First-principles data

* aqueous oxidation of the Ge-Ge bond of GeH3-GeH3 (a cluster model of germanium) by H2SO5, concerted oxidation pathway, 3 extra explicit waters, 1 mol L⁻¹ pre-associated etchant: r²SCAN-D4/SMD//B3LYP-D4 (remark: this method missed its lab check) free energy of the pre-reaction complex with respect to the isolated reactants at 25 °C 30.9 kJ mol⁻¹, activation Gibbs energy ΔG‡ with respect to separated reactants, 2 Ge–O bonds forming as Ge–Ge and O–O bonds break, with 2 H transfers, 25 °C 89.5 kJ mol⁻¹, G_rel of the product complex (25 °C, reference: infinitely separated reactants) -339.7 kJ mol⁻¹
* inward O diffusion at Ir(111), 1.7 × 10¹⁴ O atoms/cm², migration from the most favorable site no deeper than 2.15 Å to the most favorable one 2.15–4.3 Å deep: RPBE on rescaled rev-vdW-DF2 geometries (remark: not checked against measurements; magnetic, but relaxed without spin; the saddle leads to a state with a displaced host atom; not the effective barrier, as the route passes a lower minimum that would trap the atom) transition-state energy relative to the initial state, excluding zero-point energy 2.98 eV
* α-cristobalite SiO2(101) with 4.9 single silanols per nm², band of the bend of OH bonded to Si (mixed with the Si-O stretch of OH bonded to Si; the higher in wavenumber of 2 such; one mode per cell) at the reacting site before the step O-HfCl3* + N2H4 → O-HfCl2(NHNH2)* + HCl (earlier: HfCl4 binds at O-H and loses Cl as HCl), 1.6 nm² cell: r²SCAN+rVV10 (remark: such values missed their lab check in r2SCAN+rVV10) harmonic frequency ω 912 1/cm
* interstitial H near the interface of SiO2 on Si0.75Ge0.25(110) strained to Si, 0.3 Å into the Si0.75Ge0.25 from interface 1, bonded to 2 Si at charge +1, bonded to 1 Si at charge -1: HSE06 (remark: one site in one model; its rebonding leaves an atom further out short of a bond; this method missed its lab check) isotropic part of the 29Si hyperfine tensor at the atom with the largest spin, charge state 0 -277.2 MHz